Calculated properties

Compound  Space group  Case  Functional  Remark  Result
triclinic Na2H2Ni3P2O10  P-1  As replacing O (site 3 of 4), sublattice concentration 1/20  DFT (LDA)  doubtful: the moment doesn't fit the electron count, so bands are partly filled on this k-mesh  net spin magnetic moment per cell 10.89 μ_B; largest single-site spin moment (m_max) 1.541 μ_B
monoclinic In3GaAl3P7  Cm  neutral P monovacancy (site 7 of 7), 42-atom simulation cell  DFT-r2SCAN  doubtful: the moment doesn't fit the electron count, so bands are partly filled on this k-mesh  net spin magnetic moment per cell 0.875 μ_B; largest single-site spin moment (m_max) 0.068 μ_B
rhombohedral MgIn2SnO6  R3  neutral Mg antisite on the Sn site, 40-atom simulation cell  DFT-PBEsol  -  net spin magnetic moment per cell 1.999 μ_B; largest single-site spin moment (m_max) 0.199 μ_B
rhombohedral GaAl6As6Sb  R3m  neutral Ga antisite on the As site (site 6 of 6), 42-atom simulation cell  TASK  doubtful: the moment doesn't fit the electron count, so bands are partly filled on this k-mesh  net spin magnetic moment per cell 1.119 μ_B; largest single-site spin moment (m_max) 0.167 μ_B
ZrMo2O8  P-3m1  Cu substituting for Mo, 25% Cu  rev-vdW-DF2  doubtful: the moment doesn't fit the electron count, so bands are partly filled on this k-mesh  net spin magnetic moment per cell 3.255 μ_B; largest single-site spin moment (m_max) 0.811 μ_B
rhombohedral NaAgC2N2  R-3m  Cd replacing Ag, sublattice concentration 1/4  DFT-PBEsol  doubtful  net spin magnetic moment per cell 0.408 μ_B; largest single-site spin moment (m_max) 0.010 μ_B
cubic Sr6N2BiSb  Fm-3m  neutral Sr monovacancy, 30-atom simulation cell  DFT-r2SCAN  doubtful: the moment doesn't fit the electron count, so bands are partly filled on this k-mesh  net spin magnetic moment per cell 1.518 μ_B; largest single-site spin moment (m_max) 0.337 μ_B
tetragonal TiSiC2  P-4m2  P replacing C, P doping level: 12.5%  AM05  doubtful  net spin magnetic moment per cell 0.003 μ_B; largest single-site spin moment (m_max) 0.001 μ_B
cubic sodium hydride (NaH)  Fm-3m  neutral Na monovacancy, 54-atom simulation cell  mBJ  -  net spin magnetic moment per cell 1 μ_B; largest single-site spin moment (m_max) 0.067 μ_B
orthorhombic SnSi5C6  Pmm2  neutral C monovacancy (site 1 of 4), 72-atom simulation cell  optB88-vdW  doubtful  net spin magnetic moment per cell 0.142 μ_B; largest single-site spin moment (m_max) 0.021 μ_B
monoclinic Ga5Al2P4Sb3  Cm  neutral Ga antisite on the P site (site 1 of 4), 42-atom simulation cell  DFT-PBEsol  doubtful  net spin magnetic moment per cell 0.102 μ_B; largest single-site spin moment (m_max) 0.014 μ_B
ScAuO3  Cmmm  neutral Sc vacancy, 30-atom cell  AM05  doubtful: the moment doesn't fit the electron count, so bands are partly filled on this k-mesh  net spin magnetic moment per cell 2.773 μ_B; largest single-site spin moment (m_max) 0.473 μ_B
monoclinic Na2TlFeO4  P2/m  Al replacing Tl, sublattice concentration 1/4  optPBE-vdW  -  net spin magnetic moment per cell 0.000 μ_B; largest single-site spin moment (m_max) 3.873 μ_B
hexagonal TaAgS2  P63/mmc  neutral Ta monovacancy, 32-atom simulation cell  mBEEF  doubtful: the moment doesn't fit the electron count, so bands are partly filled on this k-mesh  net spin magnetic moment per cell 0.752 μ_B; largest single-site spin moment (m_max) 0.112 μ_B
Rb2CrF5  P4/mmm  neutral F vacancy (5-fold site), 32-atom cell  DFT-PBEsol  -  net spin magnetic moment per cell 1 μ_B; largest single-site spin moment (m_max) 2.974 μ_B
La2Sn2O7  Fd-3m  K substituting for La, 1 in 8  DFT-r2SCAN  -  net spin magnetic moment per cell 1.997 μ_B; largest single-site spin moment (m_max) 0.240 μ_B
triclinic NaLaS2O8  P-1  Sr replacing La, sublattice concentration 1/4  DFT-PBEsol  -  net spin magnetic moment per cell 1 μ_B; largest single-site spin moment (m_max) 0.061 μ_B
NaGeBiTe3  P3m1  neutral Bi vacancy, 24-atom cell  DFT-HSE06  doubtful  net spin magnetic moment per cell 1 μ_B
stannite-type silver zinc tin sulfide  -  Pt replacing Sn, sublattice concentration 1/4  r2SCAN+rVV10  doubtful  net spin magnetic moment per cell 0.193 μ_B; largest single-site spin moment (m_max) 0.025 μ_B
AgGaGeSe4  I-4  Ni substituting for Ga, 1 in 5  DFT-PBEsol  -  net spin magnetic moment per cell 2.901 μ_B; largest single-site spin moment (m_max) 1.163 μ_B
orthorhombic Cs2ZnSi  Cmcm  neutral Cu interstitial, 32-atom simulation cell  HLE17  -  net spin magnetic moment per cell 1.003 μ_B; largest single-site spin moment (m_max) 0.126 μ_B
hexagonal LaHCl2  P63/mmc  neutral La monovacancy, 32-atom simulation cell  r2SCAN+D3(BJ)-ATM  -  net spin magnetic moment per cell 1 μ_B; largest single-site spin moment (m_max) 0.486 μ_B
rhombohedral Sc6MoO12  R-3  Mn replacing Sc, sublattice concentration 1/18  r2SCAN+rVV10  -  net spin magnetic moment per cell 4 μ_B; largest single-site spin moment (m_max) 3.389 μ_B
La3YSc2O9  Cm  N substituting for O (site 3 of 9), 1 in 27  DFT-PBEsol  -  net spin magnetic moment per cell 1 μ_B; largest single-site spin moment (m_max) 0.641 μ_B